First-principles data

When a two-atom system of uncharged F and Ni in free space (lowest electronic state found, classical scattering, repulsive part of the potential, vs. center-of-mass energy) is calculated with scalar-relativistic MP2 (remark: not checked against measurements), the momentum transfer cross-section σ_mt at a collision energy of 100 eV is 2.24 Å², the momentum transfer cross-section σ_mt at a collision energy of 300 eV is 1.29 Å², the momentum transfer cross-section σ_mt at a collision energy of 1000 eV is 0.632 Å² and the momentum transfer cross-section σ_mt at a collision energy of 3000 eV is 0.290 Å².
When the etch step (*GeH)(*Si)2SiH + HF(g) → (*Si)2SiHF + *GeH2 (HF breaking the Si-Ge dimer bond) on H-covered Si₀.₅Ge₀.₅(100) surface (2×1, 1 H on each dimer atom) (attack on the 2.46 Å bond of Si, initial distances to H, Si, Si and Ge of 1.49, 2.35, 2.36 and 2.46 Å respectively, 1.22 nm² slab cell) is calculated with r2SCAN+rVV10 (remark: one random arrangement of the alloy), the product Si-F bond length (new bond) is 1.61 Å and the product Ge-H bond length (new bond) is 1.53 Å.
We ran DFT (PBEsol) on the band of the Si-Cl stretch of Cl bonded to Si (mixed with the skeletal bend at SiH bonded to Cl and two O; one mode per cell) at the reacting site after the step O-SiHCl2* + H2O → O-SiHCl(OH)* + HCl (earlier: SiHCl3 binds at O-H and loses Cl as HCl) on amorphous SiO₂ with 4.1 OH/nm² (1.5 nm² supercell) (remark: not checked against measurements; one small patch, and a learned potential made the glass; the product may have lower forms; less sure, as it couples to atoms that were held) and found that its surface-normal component of the infrared intensity per cell is 0.2 km/mol.
We ran r2SCAN with HSE06 band edges on Cr_Al in corundum (Al₂O₃) (remark: less sure for a partly filled d or f shell; the host's gap may be too narrow; this method missed its lab check) and found that its donor level (+/0) above E_v is 1.97 eV, its donor level (+/0) below E_c is 6.14 eV, its acceptor level (0/−) above E_v is 6.38 eV and its acceptor level (0/−) below E_c is 1.73 eV.
When CaHg₃ (P6₃/mmc) (structure optimized with r2SCAN) is calculated with PBEsol + Boltzmann transport with a constant mean free path (remark: the same calculation in r2SCAN missed its lab check; a component's sign depends on the scattering that is assumed), the ordinary low-field Hall coefficient R_H for B ∥ a at 295 K (negative for electrons) is -2.72 ×10⁻¹⁰ m³/C, the R_H (ordinary, B → 0, B ∥ c, T = 295 K, negative if electron-like) is 0.618 ×10⁻¹⁰ m³/C and the orientationally averaged weak-field ordinary Hall coefficient at 295 K is -1.61 ×10⁻¹⁰ m³/C.
We ran transition-state theory on ωB97M-V//r2SCAN+rVV10 on the reaction SiMe3(NMe2) → SiMe3* + NMe2* (SiMe3(NMe2) = (dimethylamino)trimethylsilane) on amorphous HfO2 with 6.7 F per nm² (1.19 nm² cell, gas at 10 Pa) (remark: r2SCAN+rVV10 missed its lab check on sticking probabilities; a lower path may exist; one patch of a glass that a learned potential made; the product can fall back, so it assumes a further step that takes 1 s; the slab has a lower form; with estimated vibrations) and found that its log10 of the site-normalized net reaction rate in s⁻¹ at 150 °C, with competing channels neglected is -5.7, its log10 of the site-normalized net reaction rate in s⁻¹ at 250 °C, with competing channels neglected is -4.5, its log10 of the site-normalized net reaction rate in s⁻¹ at 350 °C, with competing channels neglected is -6.2 and its log10 of the site-normalized net reaction rate in s⁻¹ at 450 °C, with competing channels neglected is -7.5.
When the reaction SiClOCH(CH2N(CH3)2)(CH3)* → dmap* + SiCl* on Ni/Si-terminated NiSi(111) (dmap: 1-dimethylamino-2-propoxide) is calculated with harmonic transition-state theory on rev-vdW-DF2 (remark: this method missed its lab check on barriers; the saddle has no imaginary mode on a rigid slab; the barrier may be too low, as DFT didn't follow the whole path), the log10 of the forward rate constant in s⁻¹ at 200 °C is 10.2, the log10 of the forward rate constant in s⁻¹ at 300 °C is 10.6, the log10 of the forward rate constant in s⁻¹ at 400 °C is 10.9 and the log10 of the reverse rate constant in s⁻¹ at 300 °C, per site at unit coverages is 5.6.
When Y-doped wurtzite Al₀.₇₅Sc₀.₂₅N with Y on 16.7% of cation sites (stress-free, Al₂₈Sc₁₂Y₈N₄₈ SQS supercell, one configuration, monodomain) is calculated with r2SCAN+rVV10 (remark: not checked against measurements), the elastic constant C11 is 263 GPa, the elastic constant C12 is 145 GPa, the elastic constant C13 is 129 GPa, the elastic constant C33 is 194 GPa and the elastic constant C44 is 90 GPa.
When Pca2₁ ZrO₂ ((101) epitaxial film, in-plane biaxial strain -1%) is calculated with r2SCAN+rVV10 (remark: not checked against measurements), the cell parameter a is 5.269 Å, the b-axis lattice constant is 5.010 Å and the unit-cell edge c is 5.079 Å.
When N on O's site in amorphous InGaZnO4 (cooled at 3 K/ps) (at an O site originally bonded to Zn at 1.98 Å, In at 2.15 Å, In at 2.17 Å, In at 2.19 Å) is calculated with hybrid DFT (HSE06) (remark: a learned potential made the glass; not checked against measurements, and a related check on crystals missed; a single hole may be bound too weakly; one site in one model), the donor level (+/0) below E_c is 0.95 eV, the acceptor level (0/−) below E_c is 0.98 eV, the donor level (+/0) above E_v is 1.69 eV and the acceptor level (0/−) above E_v is 1.66 eV.
When the C_Si–Crᵢ center in Si-I (charge 0, spin 2, about Cs symmetry, nucleus: Si with 1 C at 1.91 Å and 3 Si at 2.37 to 2.42 Å, 3.8 Å from the atom with the most spin) is calculated with hybrid DFT (HSE06) (remark: the isotropic part lacks core polarization), the ²⁹Si a_iso is -7.67 MHz and the ²⁹Si dipolar hyperfine coupling T (A∥ = a_iso + 2T) is -0.70 MHz.
When an O atom (bonded to 2 In and 2 Zn; 3.39 Å from the defect) at an O vacancy holding one H (charge -1; as H on metal; the missing O was bonded to 1 In and 3 Zn; nearest metals Zn at 1.5 Å, Zn at 2.0 Å, Zn at 2.1 Å, In at 2.1 Å and In at 3.5 Å) in amorphous In-Zn oxide (In:Zn = 1:3) is calculated with DFT (r2SCAN) (remark: such values missed their lab check; a learned potential made the glass; it may ionize in a larger cell; metals trap two of the electrons, and in HSE06 such forms are almost never as stable as charge +1), the ¹⁷O QCC (C_Q) is -2.22 MHz and the EFG tensor asymmetry is 0.82.
We ran DD-PBE0 on HSE06 geometries on Ni_Si in 4H-SiC (4H polytype, charge -1, spin 3/2, on the hexagonal site of Si, about C3v symmetry, nucleus: C with 4 Si at 1.88 to 1.89 Å, 4.75 Å from the atom with the most spin, mean of 3 alike) and found that its isotropic ¹³C hyperfine coupling constant is 3.56 MHz, its anisotropic ¹³C HFC A_aniso (A∥ = A_iso + 2A_aniso) is 0.74 MHz and its N↑ − N↓ in the atom's Voronoi cell is 0.018 electrons.
We ran DFT (PBEsol) on Sb_Cu in fcc Cu (remark: this method missed its lab check) and found that its V_rel is 11.1 Å^3, its rate of change of formation energy with (111) in-plane biaxial tensile strain is -148 meV/% and its dE_f/dε (uniaxial stress ∥ [100], tensile ε > 0) is -20 meV/%.
When the decomposition of adsorbed SiBr₃I to adsorbed SiBr₃ and adsorbed I on the silicon-terminated (101̄1) face of hexagonal MoSi₂ is calculated with r2SCAN+rVV10//rev-vdW-DF2 (remark: not checked against measurements; the surface itself rearranges), the reaction energy for separately adsorbed reactants and products is -1.38 eV.
We ran hybrid DFT (HSE06) on a V_O complex with 2 N replacing 2 neighboring O, near the a-HfO₂/a-In₃GaZn₂O₈ interface (at a depth of 0.1 Å in amorphous HfO₂ from interface 1) (remark: one site in one model; the defect moves or rebonds away from this site) and found that its net spin moment, q = +3 is 1 Bohr magnetons and its largest Hirshfeld atomic magnetic moment, on N, in charge state +3 is 0.42 Bohr magnetons.
When the aqueous cleavage of the Si-Si bond of Si(OH)2-Si on an edge of a ten-atom cage cut from silicon and capped with H, as on a (100) face (a cluster model of silicon) by water (3 further explicit waters, in pure water, an alternative to the lowest path found, direct path with no adduct) is calculated with ωB97M-V/SMD//B3LYP-D4 (remark: this method missed its lab check), the Gibbs free energy of activation ΔG‡ at 25 °C for the greatest climb from the reactants or any previously reached minimum is 73.0 kJ mol⁻¹.
We ran PBEsol + Landauer transport on manganese on the Ru sublattice at the Σ3 (112)[11̄0] symmetric tilt grain boundary in RuAl with the CsCl structure (boundary loaded with 2.29 solute atoms per nm²) (remark: the same calculation in r2SCAN missed its lab check on pure metals' clean boundaries; what a magnetic solute adds depends strongly on the functional; may not be converged) and found that its spin-up RA product is 1.78 fΩ m² and its spin-down resistance-area product is 1.88 fΩ m².
We ran r2SCAN+rVV10 on wurtzite GaN with La on 16.7% of the cation sites ((0001) film at +1% biaxial strain, one quasi-random Ga40La8N48 cell) (remark: not checked against measurements) and found that its static dielectric tensor component ε_11 = ε_22 at constant strain (3 ∥ c) is 13.04 and its κ_33 (static, fixed strain) is 14.57.
When the reaction Ti(CH3CH(CH2)CH3)F3* → TiF3* + CH3CH(CH2)CH3* on Al-terminated Al3Ti(110) is calculated with r2SCAN+rVV10//rev-vdW-DF2 (remark: this method puts whole depositions too far uphill; may include the slab's own magnetism), the reaction energy for separately adsorbed reactants and products is 0.58 eV.
When the gas-phase reaction InCl2(OMe) → InHCl2 + HCHO is calculated with ωB97M-V//PBE0-D3(BJ) (remark: not checked against measurements), the molar enthalpy of reaction, Δ_rH_m, at 298 K is 89.0 kJ mol⁻¹, the Δ_rG (298 K, 1 bar) is 47 kJ mol⁻¹, the Δ_rG (500 K, 1 bar) is 15 kJ mol⁻¹ and the Δ_rG (700 K, 1 bar) is -17 kJ mol⁻¹.
We ran hybrid DFT (HSE06) on intact In–O bond near the amorphous Al₂O₃/amorphous InGaZnO₄ interface (3.3 Å into the amorphous InGaZnO4 from interface 2, total charge 0, reaction: In-O + HF → In-F + H-O) (remark: one path at one site in one model; the start was held apart, and is no minimum; the start is hardly a minimum; a higher saddle may be missing; more than one step, with one saddle converged; the path dips below its start; not checked against measurements) and found that its forward energy barrier is 0.02 eV.
We ran ωB97X-D3(BJ) on gaseous Ir(OMe)3 (name: trimethoxoiridium) and found that its distance from central Ir to ligand O is 1.838 Å and its angle subtended at Ir by two O atoms is 120 deg.
We ran ωB97M-V//ωB97X-D3(BJ) on BBr₃ + AlH₃ → BHBr₂ + AlH₂Br (gas-phase ligand exchange) and found that its Eckart κ(T) for the highest transition state at T = 100 °C is 1, its Eckart κ(T) for the highest transition state at T = 200 °C is 1, its Eckart κ(T) for the highest transition state at T = 300 °C is 1 and its Eckart κ(T) for the highest transition state at T = 400 °C is 1.
We ran DFT (PBEsol) on fluorine segregated at the Ir(111)∥Ti(0001) coincidence interface (one solute atom per 1.02 nm², with Ti strained 2.7% and 2.7% to fit a 16:13 surface-cell match at 13.9° rotation) (remark: not checked against measurements; an idealized interface, with no sites tried inside the Ti; the interface's composition is only metastable; a lower structure may exist; a lower, rearranged form isn't counted) and found that its lowest segregation energy, referenced to a substitutional site in bulk Ir (negative values favour segregation) is -5.64 eV.
We ran PBE0-D3(BJ)/SMD//B3LYP-D4 on the hydrolysis of the Si–F bond of Si(OH)F₂-F in water (3 additional explicit water molecules, pure water, associative mechanism) (remark: this method missed its lab check) and found that its Gibbs free energy of activation ΔG‡ at 25 °C for the greatest climb from the reactants or any previously reached minimum is 32.2 kJ mol⁻¹ and its log10 of the pseudo-first-order Eyring rate constant per bond in s⁻¹ at 25 °C in pure water is 7.1.
When a Zn atom (neighbours O at 2.02, 2.02, 2.02 and 2.02 Å; nearest metal Zn at 2.83 Å; 4.18 Å from the defect) at interstitial H (charge 0; as H on metal; nearest metals Zn at 1.8 Å, Zn at 1.9 Å, Zn at 2.9 Å, Zn at 2.9 Å and Ga at 3.2 Å) in amorphous oxide with a metal composition of In:Ga:Zn = 1:1:4 is calculated with HSE06 on r2SCAN geometries (remark: a learned potential made the glass; this form is never the stable one in HSE06), the local s spin magnetization inside the PAW sphere is -0.001 electrons, the p contribution to the atom's net spin in its projector augmented-wave (PAW) sphere is -0.001 electrons and the atomic d spin population ρ_d within the PAW radius is 0.002 electrons.
When the InAs model cluster In(OH)₂(H₂O)-AsH₂ at the third transition state of its indium–arsenic bond cleavage by H₂SO₄ in aqueous medium (3 further explicit waters, etchant at 1 mol/L, its parts already together, a path on which the metal first binds the new group; at this point: In-O forms) is calculated with ωB97M-V/SMD//B3LYP-D4, the In-As Wiberg bond order (bond to the leaving group) is 0.64, the net atomic charge of the indium centre from intrinsic atomic orbitals is 1.42 e, the intrinsic atomic orbital (IAO) charge of the departing arsenic is 0.35 e and the WBI(In–O, forming) is 0.16.
We ran PBEsol ΔSCF on r2SCAN+rVV10 geometries on a C atom (bonded to H and 2 C, and to Ir of the surface; one of 4 alike) of intact adsorbed aniline on p(2×2)-O/Ir(111) (0.25 ML, fcc hollow) (at a coverage of 0.98/nm²) (remark: not checked against measurements; a bond of the surface opens) and found that its C 1s core-electron binding energy shift (ΔCEBE) relative to C attached to H and 2 C in an isolated aniline molecule (adjacent heavy atoms at 1.39 and 1.40 Å), after adding the adsorbate-free slab's work function is 0.25 eV.
When the aqueous cleavage of the Zn-O bond of Zn(OH)(H2O)2-OZn(OH)(H2O)2 (a cluster model of an oxide of In, Ga, Zn or Sn, such as IGZO or ITO) by acetic acid (plus 3 explicit H2O, etchant conc. 1 M, route beginning with attachment of the incoming group to the metal) is calculated with ωB97M-V/SMD//B3LYP-D4 (remark: this method missed its lab check; the metal has fewer neighbors than in many solids, so may react far more easily than its film; the metal may hold too few waters; ωB97M-V's barriers on metals are below measured ones; forms with a further bridge, which can be much lower, were left out), the gas-phase electronic energy term in the Gibbs free energy barrier ΔG‡ at 25 °C is 30.6 kJ mol⁻¹, the implicit solvation contribution to the free energy barrier at 25 °C is 0.5 kJ mol⁻¹, the zero-point energy contribution to the Gibbs free energy of activation at 25 °C is -2.0 kJ mol⁻¹, the thermal enthalpy part of the Gibbs energy barrier at 25 °C is -2.0 kJ mol⁻¹ and the activation entropy term −TΔS‡ at 25 °C is 3.1 kJ mol⁻¹.
We ran DFT (r2SCAN) on a Ga atom (bonded to 4 O; 2.76 Å from the defect) at an O vacancy (charge +2; the missing O was bonded to 3 In and 1 Ga; nearest metals In at 2.1 Å, In at 2.5 Å, In at 2.5 Å, Ga at 2.8 Å and Ga at 3.7 Å) in amorphous oxide with a metal composition of In:Ga:Zn = 3:2:1 (remark: such values missed their lab check; a learned potential made the glass) and found that its ⁷¹Ga quadrupolar coupling constant C_Q is -26.1 MHz and its EFG tensor asymmetry is 0.84.
We ran r2SCAN-D4//ωB97X-D3(BJ) on the gas-phase dissociation ZrMeCl → ZrCl + CH3 (remark: not checked against measurements; a ground state's spin is unsure) and found that its bond dissociation energy (BDE) at 0 K is 2.89 eV.